germanium-I, substitutional platinum atom, charge-neutral by DFT-HSE06 (remark: rough, as its electronic state depends on the k-points) -> distance between Pt and its 4 nearest Ge neighbours 2.40 angstrom